Computed values

Q: What does DD-PBE0 on HSE06 geometries give for the Mn_Hf defect in baddeleyite-type hafnia (charge +1, spin 2, about C1 symmetry, nucleus: Mn with 6 O at 1.84 to 2.07 Å, part of the defect and with the most spin) (remark: transition-metal guests' couplings missed their lab check; the ground state is unsure; the orbital term is left out, and may be large)?
A: The isotropic ⁵⁵Mn hyperfine coupling a is -96.1 MHz and the axial ⁵⁵Mn hyperfine coupling b (A∥ = a + 2b) is 2.90 MHz.

Q: What does ωB97M-V//ωB97X-D3(BJ) give for gaseous C7H4F3 (SMILES FC(F)(F)c1cc[c]cc1) (remark: not checked against measurements)?
A: The adiabatic electron affinity is 1.64 eV.

Task: estimate the HSE06-D3(BJ)//r2SCAN+rVV10 result for the reaction O-H* + Ta(NMe2)5 → O-Ta(NMe2)4* + HNMe2 (Ta(NMe2)5 = pentakis(dimethylamido)tantalum) on amorphous Al2O3 with 7.2 OH/nm² (supercell area of 1.11 nm²) (remark: r2SCAN+rVV10 missed its lab check on barriers; one patch of a glass that a learned potential made; other bonds change too; the slab has a lower form).
Answer: transition-state energy (relative to the separated reactants) -1.37 eV

Q: What does ωB97M-V//ωB97X-D3(BJ) give for the gas-phase dissociation TiCl2(NEtMe)⁺ (rearranged) → TiCl(NEtMe)⁺ + Cl (remark: not checked against measurements)?
A: The dissociation energy at 0 K is 3.65 eV.

Q: What does PBEsol on rescaled r2SCAN geometries give for H trapped at a vacancy of Ti in titanium diboride (P6/mmm) (H at a site neighboring 1 B) (remark: not checked against measurements)?
A: The binding energy of interstitial H to the vacancy (positive if they attract, without zero-point energy) is 1.18 eV and the binding energy of interstitial H to the vacancy (positive if they attract, with zero-point energy from r2SCAN) is 1.23 eV.

Q: What does ωB97M-V without VV10//ωB97X-D3(BJ) give for gaseous CoI(CO)2 (name: dicarbonyliodocobalt)?
A: The dipole moment is 4.48 D.

Q: What does harmonic transition-state theory on optB88-vdW//rev-vdW-DF2 give for the reaction Ti(NH2)Br4* → Ti(NH2)Br3* + Br* on N/Ti-terminated TiN(100) (remark: the same calculation in rev-vdW-DF2 missed its lab check on barriers)?
A: The log10 of the forward rate constant in s⁻¹ (200 °C) is 7.6, the log10 of the forward rate constant in s⁻¹ (300 °C) is 8.4, the log10 of the forward rate constant in s⁻¹ (400 °C) is 9.0 and the log10 of the backward rate constant in s⁻¹ (300 °C, per site at unit coverages) is 0.4.

Task: estimate the HSE06 at r2SCAN's lattice result for the (H_i + C_i) complex in diamond cubic silicon (Fd-3m) (charge 0, C1 symmetry, local vibrational mode: the 3rd highest of 7, a bend or wag of H across its bond to C).
Answer: harmonic wavenumber (64-site cell, one k-point) 950 cm-1

Q: What does r2SCAN with semicore states give for an O atom (bonded to 2 Ga and 1 Zn at 1.83 to 2.02 Å) in a-InGaZnO4 at a low density of 5.53 g/cm³ (melt-quench model no. 8, without defects) (remark: such values missed their lab check; a learned potential made the glass)?
A: The quadrupole coupling C_Q of ¹⁷O is 4.67 MHz.

Q: What does r2SCAN + Boltzmann transport with a constant mean free path give for hcp calcium (at the r2SCAN equilibrium geometry) (remark: this method missed its lab check; the mean Hall coefficient's sign depends on the scattering that is assumed; the bands' parts of the mean Hall coefficient nearly cancel, so unequal scattering could change even its sign)?
A: The ordinary weak-field Hall coefficient at 295 K (negative if electron-like) (field along a) is 0.192 ×10⁻¹⁰ m³/C, the ordinary weak-field Hall coefficient at 295 K (negative if electron-like) (field along c) is 0.688 ×10⁻¹⁰ m³/C and the ordinary weak-field Hall coefficient at 295 K (negative if electron-like) (averaged over directions) is 0.358 ×10⁻¹⁰ m³/C.

Task: estimate the one-shot HSE06 on r2SCAN+rVV10 orbitals and geometries result for a free-standing (101) slab of tetragonal (P42/nmc) Hf0.5Zr0.5O2 with 6 cation layers (indexed on a 3.6 × 3.6 × 5.2 Å cell, Hf and Zr in alternate planes, bare, doped with 2 Gd for Hf and 1 O vacancy per 45 Å² cell, dopants in the outermost cation layer) (remark: not checked against measurements; the doped film is only metastable; the k-mesh can miss a band edge; 4f levels left out).
Answer: ionisation energy (face near the dopants) 7.66 eV, ionisation energy (far face) 7.83 eV, electron affinity (face near the dopants) 2.10 eV, electron affinity (far face) 2.26 eV and calculated band gap (counting any surface states) 5.6 eV

Task: estimate the B2GP-PLYP-D3(BJ)//ωB97X-D3(BJ) result for the gas-phase DI channel e⁻ + Si(GeH3)Cl3 → 2e⁻ + Si(GeH3)Cl2⁺ + Cl (remark: not checked against measurements).
Answer: thermochemical threshold energy at 0 K 11.72 eV

Q: What does r2SCAN+rVV10 give for Ti(OEt)4 adsorbed on bare Cu(111) (intact molecule, surface coverage 0.67 nm^-2)?
A: The shortest bond from adsorbate O to surface Cu is 2.18 Å, the largest change in Ti-O bond length on adsorption is 0.037 Å and the largest change in C-O bond length on adsorption is 0.030 Å.

Q: What does r2SCAN give for an O atom (bonded to 1 Ti at 1.96 Å and 2 Hf at 2.02 to 2.04 Å; 0.1 Å from the defect's centre; 1.9 Å into the monoclinic HfO2(010) from the electrode's outer plane) at an O vacancy (2.0 Å into the monoclinic HfO2(010) from the electrode's outer plane) in a stack of TiN(001)/m-HfO2(010)/TiN(001) stack with 3.7 extra O atoms per nm² (remark: one small model of the interface; includes a wider rearrangement of the stack; atoms move off their sites; the defect has rebonded away from its first site)?
A: The Bader charge of O (ground state) is -1.32 e and the gain of electrons on the atom with a core hole (in the bands within about 1 eV of the Fermi level) is -0.01.

Q: What does RPBE ΔSCF on r2SCAN+rVV10 geometries give for a Cl atom (bonded to Al and 2 Ru of the surface) of reacted SiHCl3 (split into Cl2Si (on Ru), H (on Ru) and Cl (on Al and Ru)) on bare RuAl(110) (coverage 1.00 per nm²) (remark: its lab check passed, but had no case like this; other products may be lower)?
A: The core-level Cl 2p3/2 binding energy (from the Fermi level, calibrated to one measured line) is 198.89 eV.

Q: What does PBEsol ΔSCF on r2SCAN+rVV10 geometries give for a C atom (in C5H5Co; bonded to H, 2 C and Co; one of 5 alike) of reacted CoCp(CO)2 (split into C5H5Co (on Ir) and 2 × CO (on Ir)) on bare Ir(111) (coverage 0.98 per nm²) (remark: not checked against measurements; other products may be lower)?
A: The core-level C 1s binding-energy shift (relative to C bonded to H, 2 C and Co in gaseous CoCp(CO)2, after adding the adsorbate-free surface's work function) is -1.34 eV.

Task: estimate the CCSD(T)//ωB97M-V result for the gas-phase reaction B(iBu)3 → BH(iBu)2 + Me2C=CH2 (remark: the same calculation in ωB97M-V missed its lab check).
Answer: activation enthalpy at 298 K (one step) 115.9 kJ/mol

Task: estimate the transition-state theory on CCSD(T)//PBE0-D3(BJ) with Lindemann falloff result for the gas-phase reaction SiI3N(C(CH3)(NCH(CH3)2))(CH(CH3)2) → CH3CH(CH3)NC(CH3)NC(CH3)CH3 + SiHI3 (remark: the same calculation in ωB97M-V missed its lab check on main-group rates).
Answer: log10 of the rate constant in s⁻¹ (300 °C, in 100 Pa of N2) -6.5

Task: estimate the optB88-vdW//rev-vdW-DF2 result for the reaction Mo(acac)2* → Mo(CH3C(O)CHC(CH2)O)(acac)* + H* on Mo(321) (acac: acetylacetonate) (remark: the same calculation in rev-vdW-DF2 missed its lab check).
Answer: activation barrier from the adsorbed reactant 0.13 eV

Task: estimate the r2SCAN+rVV10 result for a 6-layer WS2 nanosheet in an AbA-BcB-CaC-AbA-BcB-CaC arrangement (site order: bottom to top, uppercase = anion).
Answer: lattice constant (fixed at the lone layer's) 3.173 Å, electrostatic potential step (vacuum above minus below) -273.2 mV and out-of-plane 2D polarization (positive upward) -2.419 pC/m

Task: estimate the B2GP-PLYP-D3(BJ)//ωB97X-D3(BJ) result for gaseous SiHMe3 (name: trimethylsilane) (remark: not checked against measurements).
Answer: vertical ionization energy 10.76 eV and adiabatic ionization energy 9.58 eV

Task: estimate the ωB97M(2) with measured sublimation enthalpies and rev-vdW-DF2's formation energy of the solid result for the reaction Ru(CO)5(g) + 3 [AlH(CH3)2]2(g) → RuAl6(s) + 5 CO(g) + 6 CH3(g) + 6 CH4(g) (remark: the same calculation in ωB97M-V missed its lab check).
Answer: reaction enthalpy at 298 K 9.16 eV

Task: estimate the PBE0-D3(BJ)//ωB97X-D3(BJ) result for the electron-induced heterolytic cleavage SiFI3 → SiFI2⁺ + I⁻ in the gas phase (remark: not checked against measurements).
Answer: thermochemical threshold energy at 0 K 7.64 eV

Task: estimate the a collision-limit estimate on ωB97M-V//PBE0-D3(BJ) with Lindemann falloff result for the gas-phase reaction WO2Br2 → WOBr2 + O (remark: not checked against measurements; unsure, as CCSD(T) disagrees; a ground state's spin is unsure).
Answer: log10 of an upper bound on the rate constant in s⁻¹ (300 °C, in 100 Pa of N2) -41.4

Task: estimate the rev-vdW-DF2 result for the I-elimination step SiI2N(C(CH3)(NCH3))(CH3)(ad) → SiIN(C(CH3)(NCH3))(CH3)(ad) + I(ad) on the Ru/Si termination of CsCl-structure RuSi(110) (remark: the saddle has no imaginary mode on a rigid slab).
Answer: Si-I distance in the transition state (breaking bond) 3.50 Å, net Bader charge on the adsorbate in the transition state -0.36 e and zero-point correction to the forward barrier -0.01 eV

Task: estimate the ωB97M-V//ωB97X-D3(BJ) result for the reactant complex of the gas-phase silylation AlF3 + SiHCl3 → Al(SiCl3)F2 + HF (singlet) (remark: not checked against measurements).
Answer: enthalpy at 298 K relative to the separated reactants -49.2 kJ/mol

Task: estimate the detailed balance with unit sticking on rev-vdW-DF2 result for RhCp(CO)2 adsorbed on Rh(111) (remark: this method missed its lab check on binding energies).
Answer: log10 of the desorption rate constant in s⁻¹ (200 °C) -15.1, log10 of the desorption rate constant in s⁻¹ (300 °C) -9.4 and log10 of the desorption rate constant in s⁻¹ (400 °C) -5.4

Q: What does rev-vdW-DF2 give for Sc adatom on a freestanding h-BN monolayer (remark: not checked against measurements)?
A: The binding energy of the free neutral atom to the sheet (positive if bound) is 0.56 eV.

Task: estimate the r2SCAN result for Sb on Ge's site in rutile GeO2 (P42/mnm).
Answer: Bader charge of the Sb atom (defect charge +1) 3.19 e

Task: estimate the PBEsol result for polar orthorhombic HfO2 (space group 29) with cation-site Sc at 12.5% and compensating O vacancies on 3.12% of the O sublattice (stress-free cell, one SQS of composition Hf28Sc4O62, uniform +P to -P reversal, polar ↔ spacer layers) (remark: the same calculation in r2SCAN+rVV10 missed its lab check; real films switch at far lower fields).
Answer: intrinsic coercive field from the path's steepest slope (forward) 10.9 MV/cm and intrinsic coercive field from the path's steepest slope (backward) 12.0 MV/cm

Task: estimate the transition-state theory on PBEsol result for a single Ru adatom at a B step (with a triangular microfacet) of Ru(0001) (remark: the same calculation in r2SCAN+rVV10 missed its lab check on barriers; functionals disagree on its spin; the prefactor is assumed, and may be tenfold off).
Answer: rate per path of descending the step by exchange (25 °C) 63 s⁻¹, rate per path of descending the step by exchange (100 °C) 9100 s⁻¹, rate per path of descending the step by exchange (250 °C) 2.6e+06 s⁻¹ and rate per path of descending the step by exchange (400 °C) 6.1e+07 s⁻¹

Q: What does r2SCAN with a full core hole give for an O atom (neighbours Ga at 1.87 Å (which has 4 O), In at 2.08 Å (5 O), In at 2.48 Å (6 O)) in amorphous In-Ga-Zn oxide (In:Ga:Zn = 1:3:2) (defect-free, quenched sample 1, 1 eV broadening, energy scale calibrated to ZnO's measured peak) (remark: not checked against measurements; a learned potential made the glass)?
A: The peak cross-section of the O K-edge absorption (1st of 2 peaks) is 1.05 Mb and the peak cross-section of the O K-edge absorption (2nd of 2 peaks) is 0.65 Mb.